With r2SCAN, we obtain for an O atom (bonded to 1 In, 1 Ga and 1 Zn; 2.24 Å from the defect) at interstitial H (charge -1; as a hydroxyl; nearest metals In at 2.5 Å, In at 2.7 Å, Ga at 2.9 Å, In at 3.0 Å and Ga at 3.0 Å) in low-density a-InGaZnO₄ model with ρ = 5.53 g·cm⁻³ (remark: such values missed their lab check; a learned potential made the glass; it may ionize in a larger cell; metals trap two of the electrons, and in HSE06 such forms are almost never as stable as charge +1) a C_Q (e²qQ/h) of ¹⁷O of 5.57 MHz and an electric-field-gradient (EFG) asymmetry η of 0.42.